Li2TaNbO6 [No. 146] by PBE (remark: doubtful: it includes the strain energy of another functional's geometry) → enthalpy of mixing ΔH_mix from the R-3 end members LiNbO3 and LiTaO3 0.992 meV per atom